formula & space group & functional & total magnetic moment per atom [μB per atom] \\
\hline
Np4PuS5 & I4/m & r²SCAN & 0.00 \\
La2Co2O3Se2 & I4/mmm & r²SCAN & 0.00 \\
VNi12Sn3 & P4/mmm & r²SCAN & 0.00 \\
La6MgCu & I4/mmm & r²SCAN & 0.00 \\